Simulation summary

formula	symmetry	case	method	remark	result
orthorhombic Nb-Mo compound NbMo	Cmmm	at 4 GPa	MACE-MPA-0 (machine-learned potential)	-	atomic volume 16.5 Å³/atom
orthorhombic BN$_2$Sb	Pmmn	at 3 GPa	DFT (LDA)	-	near-Fermi-level density of states (DOS, window half-width ≈ 0.2 eV) 0.288 states/eV per atom
hcp hafnium metal	P6$_3$/mmc	at 1.5 GPa	DFT-PBEsol	-	(V − V$_0$)/V$_0$ -1.266 %
tetragonal AgLiO (silver lithium oxide)	P4/mmm	-	DFT-PBE	without LO-TO splitting	highest phonon wavenumber at q = 0 (without LO–TO splitting) 540 cm⁻¹